DFT results

With r2SCAN+U, we obtain for RbAlV3O8 in Cm (remark: the magnetic order is undecided) a maximum on-site magnetic moment of 0.83 μ_B, a spontaneous magnetization of 0.24 T and a magnetic energy difference ΔE = E_other − EFM (lowest-energy other order) of 0.0 meV per magnetic atom.

With HSE06 with spin-orbit coupling where it matters, at 300 K, we obtain for AlSi4C4N in R3m an n-type DOS effective mass md* at the HSE06 level of 1.20 m_e.

With r2SCAN+rVV10, we obtain for CdGa2GeAs4 in I-4, tetragonal a mean atomic volume of 23.7 A^3/atom.

With r2SCAN, we obtain for trimagnesium dinitride in R-3c, rhombohedral a bulk modulus B0 of 122 GPa.

Calculations on ScAl2N3 in Cmc21 with DD-r2SCANH yield a smallest vertical gap relative to the band gap Eg, both from DD-r2SCANH of 0.00 eV.

Calculations on NdZnPO in R-3m, rhombohedral with HSE06 yield a formation energy from the elements of -1.95 eV atom⁻¹.

With HSE06, we obtain for Sc2TiO5 in Cmc21, orthorhombic a HSE06 BTE lattice thermal conductivity κL in the best-conducting direction at 300 K of 9.94 W/m·K.

With r2SCAN, we obtain for TlSrMg3V3O12 in Imma, orthorhombic a formation energy from the elements of -2.73 eV atom⁻¹.

Calculations on Si2OS3 in P-31m, trigonal with HSE06 yield a computed bandgap of 4.56 eV.

Calculations on ordered In0.5Ga0.5As in Pna21, orthorhombic with HSE06 yield a computed bandgap of 0.90 eV. In the lab, In0.5Ga0.5As (alloy, F-43m) shows a band gap of 0.72 eV (polycrystal, 300 K, direct, n = 5e16 to 2.5e18 cm-3, photoconductivity).

With r2SCAN, we obtain for SnSb4As3 in R3m a mean atomic volume of 28.2 A^3/atom.

With perturbation theory (r2SCAN), we obtain for YSc2Au3Sb4 in I-42d, tetragonal (temperature: 600, bands: hse06, carriers: holes, doping: 19) an AMSET input high-frequency relative permittivity of 26.2.

With r2SCAN, of the electrons alone, at long wavelengths, we obtain for Mo3Si4As4Se2S6 in Cm, monoclinic a linear birefringence of 1.068 and a refractive index n of 3.088.

Calculations on ordered Cd0.5Zn0.5As2 in F222, orthorhombic with r2SCAN+rVV10 yield a calculated density of 5.76 g/cc, an E_compound − E_competing phases of 29 meV/atom and a cohesion energy of 2.68 eV atom⁻¹.

With strained cells' stresses (r2SCAN), we obtain for rhombohedral germanium(II) telluride (temperature: 600, bands: hse06, carriers: electrons, doping: 19) an input longitudinal modulus for the AMSET calculation of 63 GPa.

Calculations on K2TlGaSn4 in Cc, monoclinic with r2SCAN yield a mean atomic volume of 31.2 A^3/atom.

Calculations on a (0001) slab of Bi2Te3-type indium sesquitelluride with r2SCAN+rVV10 yield a surface energy σ of 0.18 J m-2.

Calculations on LiAlSi2As4 in I-4 with at 0 K, r2SCAN yield a largest linear electro-optic coefficient at constant strain of 2.81 pm/V, a clamped n³r along the optimal direction of 80.9 pm/V and a maximum clamped EO figure of merit n³r/εr (εr in the field direction) of 7.29 pm/V.

Calculations on ZnAl2SnP4 in I-4, tetragonal (temperature: 300) with r2SCAN yield a highest principal lattice thermal conductivity (LTC) at 300 K from an r2SCAN phonon BTE calculation of 29.92 W/m·K, an isotopically pure average lattice thermal conductivity at 300 K (r2SCAN, BTE) of 30.89 W/m·K, a four-phonon scattering fraction for heat-carrying modes at 300 K from the Boltzmann transport equation with r2SCAN of 6.1 %, a MFP below which phonons contribute 50% of κ_lat at 300 K (r²SCAN, BTE) of 754.6 nm, a r2SCAN phonon thermal conductivity in the a direction at 300 K from Boltzmann transport theory of 29.92 W/m·K and a lattice thermal conductivity along the b axis at 300 K (BTE, r2SCAN) of 29.92 W/m·K.

Calculations on Zn2Be3Si5N10 in I212121, orthorhombic with r2SCAN yield a mean atomic volume of 9.1 A^3/atom.

With phonons alone in r2SCAN, at 300 K, we obtain for YScAl6 in P4/mmm, tetragonal (spin-orbit: if heavy) a resistivity due to electron-phonon scattering at 300 K of 7.73 μΩ cm and an electron MFP at 300 K (r²SCAN, incl. SOC correction if any) of 19.2 nm.

With r2SCAN, we obtain for a (101) slab of GdReCo in Imma, orthorhombic a surface energy σ of 1.64 J m-2.

Calculations on Ra4Ba2Hf5TiO18 in Amm2, orthorhombic with r2SCAN yield a mean atomic volume of 14.7 A^3/atom.

With r2SCAN, we obtain for HfBi in P213, cubic a mean atomic volume of 23.9 A^3/atom.